Calculated properties

Pb₄CaTeSe₄ (I4/m, tetragonal) by GFN1-xTB (tight binding) => energy of mixing from CaPb4Te5 and CaPb4Se5 in the I4/m structure -9.150 meV/atom
Pb₄CaTe₄Se (I4/m, tetragonal) by GFN1-xTB (tight binding) => energy of mixing from CaPb4Te5 and CaPb4Se5 in the I4/m structure 21.35 meV/atom